According to r²SCAN with HSE06 band edges, a Cr substitutional on Zr in orthorhombic-I ZrO2 (space group Pbca) (at the defect's most favorable μ limit) has an E_form at the VBM (q = +1) of 0.21 eV.
According to r²SCAN with HSE06 band edges, Mo on Al's site in YAG (Y3Al5O12) (space group Ia-3d) (site 16a at 0 0 0, in the growth that favours it most) (remark: further charges may be stable) has an E_form at the VBM (q = 0) of 1.09 eV.
At the r²SCAN with HSE06 band edges level, Ni on Nb's site in KNb3O8 (space group Cmcm) (site 8f at 0 0.37 0.06, in the growth that favours it most) (remark: further charges may be stable) shows an E_form at the VBM (q = +3) of 0.07 eV, an E_form at the VBM (q = +2) of 0.59 eV, an E_form at the VBM (q = +1) of 1.88 eV, an E_form at the VBM (q = 0) of 3.77 eV, an E_form at the VBM (q = -1) of 5.78 eV and an E_form at the VBM (q = -2) of 8.43 eV.
According to r²SCAN with HSE06 band edges, a Zn interstitial in Zn2SiO4 phase II (at the defect's most favorable μ limit) (remark: further charges may be stable) has an E_form at the VBM (q = +1) of 0.30 eV.
At the r²SCAN with HSE06 band edges level, a La substitutional on Ba in Ba3ZnPtO6 (space group R-3c) (at the defect's most favorable μ limit) (remark: further charges may be stable) shows an E_form at the VBM (q = +1) of -0.94 eV.
According to r²SCAN with HSE06 band edges, a Ce substitutional on Hf in ferroelectric orthorhombic HfO2 (at the defect's most favorable μ limit) (remark: further charges may be stable) has an E_form at the VBM (q = 0) of 0.75 eV and an E_form at the VBM (q = -1) of 4.54 eV.
At the r²SCAN with HSE06 band edges level, a vanadium substitutional on Mg in Mg2NF (space group I41/amd) (at the defect's most favorable μ limit) shows an E_form at the VBM (q = +1) of 0.07 eV.
At the r²SCAN with HSE06 band edges level, a Ti substitutional on Nb in monoclinic AlNbO4 (at the defect's most favorable μ limit) shows an E_form at the VBM (q = +2) of -0.22 eV, an E_form at the VBM (q = 0) of 1.91 eV and an E_form at the VBM (q = -1) of 3.24 eV.